Within r²SCAN, an O atom (bonded to 3 In; to 3 In and 1 Ga without the defect; 2.94 Å from the defect) at an O vacancy (charge +2; the missing O was bonded to 2 In and 1 Ga; nearest metals In at 2.5 Å, Ga at 3.0 Å, In at 3.0 Å, Zn at 3.1 Å and In at 3.3 Å) in low-density a-InGaZnO4 model with ρ = 5.53 g·cm⁻³ (remark: such values missed their lab check; a learned potential made the glass) is found to have a quadrupole coupling C_Q of ¹⁷O of -3.93 MHz and a field-gradient asymmetry η of 0.83.